1. Hf5Nb3C8 (P4/mmm), P substituting for C (site 5 of 5), 12.5% P: DFT (r2SCAN) electronic density of states near the Fermi level (within about 0.4 eV) 0.256 states/eV per atom
2. orthorhombic ZrTa₃Si₂ (Pmc2₁), neutral Zr antisite on the Ta site (next to 4 Si, 7 Ta and 4 Zr), 24-site supercell: DFT-PBE electronic density of states near the Fermi level (within about 0.4 eV) 0.576 states/eV per atom
3. monoclinic Hf₃C₂N (C2/m): r2SCAN+rVV10 electronic density of states near the Fermi level (within about 0.4 eV) 0.173 states/eV per atom
4. orthorhombic ScTaH₂ (Pmmm), neutral C at an interstitial site, 32-site supercell: DFT-PBEsol electronic density of states near the Fermi level (within about 0.4 eV) 0.345 states/eV per atom
5. TiN, neutral H at an interstitial site, 32-site supercell: DFT (r2SCAN) electronic density of states near the Fermi level (within about 0.4 eV) 0.389 states/eV per atom
6. L21 NbRu₂Al, neutral missing Ru atom, 32-site supercell: DFT-PBEsol electronic density of states near the Fermi level (within about 0.4 eV) 0.287 states/eV per atom
7. TiNbW2Al12 (Fmmm): DFT-PBE electronic density of states near the Fermi level (within about 0.4 eV) 0.309 states/eV per atom
8. Ti6VW3Si6 (P312): DFT (r2SCAN) (remark: doubtful: the average over energy may be far from the value at the Fermi level itself, and can even change the other way) electronic density of states near the Fermi level (within about 0.4 eV) 0.620 states/eV per atom